When an O atom (neighbours Ga at 1.84 Å (which has 4 O), Ga at 1.88 Å (4 O), In at 2.09 Å (6 O)) in amorphous InGaZnO4 (cooled at 3 K/ps) (defect-free, quenched sample 7) is calculated with LAK ΔSCF on r2SCAN geometries (remark: not checked against measurements; a learned potential made the glass), the core-level O 1s binding-energy shift (relative to its element's mean in the defect-free film) is 0.23 eV.